Simulation summary

Crystal & Symmetry & Method & Remark & Result \\
\hline
Ba$_2$SrCaTe$_4$ & P2/m, No. 10 & HSE06 hybrid DFT & - & electronic dielectric constant 5.47; optical index n 2.34; linear birefringence 0.012; normal-incidence reflectivity from ε$_∞$ 0.161; electronic polarizability 44.2 Å³ per formula unit \\
HfO2 & Pca21 & r2SCAN meta-GGA & signs depend on the cell's orientation & piezoelectric coefficient d$_{15}$ 3.1 pC/N; piezoelectric coefficient d$_{24}$ -6.5 pC/N; piezoelectric coefficient d$_{31}$ 3.6 pC/N; piezoelectric coefficient d$_{32}$ 1.7 pC/N; piezoelectric coefficient d$_{33}$ 1.6 pC/N \\